Computed values

Formula & Space group & Theory & Result \\
\hline
strontium orthostannate & Cmce & r2SCAN meta-GGA & hole mass in the heaviest direction 8.24 mₑ; holes' distance to the next band at their edge 0.21 eV; electrons' least distance to the next band, among the states near their edge 2.08 eV; holes' least distance to the next band, among the states near their edge 0.00 eV \\
As$_2$HgO$_6$ & P$\bar{3}$1m & r2SCAN+rVV10 & hole mass in the heaviest direction 1.30 mₑ; holes' distance to the next band at their edge 0.00 eV; electrons' least distance to the next band, among the states near their edge 3.88 eV; holes' least distance to the next band, among the states near their edge 0.00 eV \\
half-Heusler ScAuSn & F-43m & r2SCAN+rVV10 & hole mass in the heaviest direction 0.50 mₑ; holes' distance to the next band at their edge 0.00 eV; electrons' least distance to the next band, among the states near their edge 1.19 eV; holes' least distance to the next band, among the states near their edge 0.00 eV; mean mass of the heavier carrier 0.53 mₑ; contrast between the electrons' and the holes' directions 1.0 \\
KSbSn & R$\bar{3}$m & r2SCAN+rVV10 & hole mass in the heaviest direction 1.52 mₑ; holes' distance to the next band at their edge 0.53 eV; electrons' least distance to the next band, among the states near their edge 0.45 eV; holes' least distance to the next band, among the states near their edge 0.43 eV; mean mass of the heavier carrier 0.35 mₑ; contrast between the electrons' and the holes' directions 25.0 \\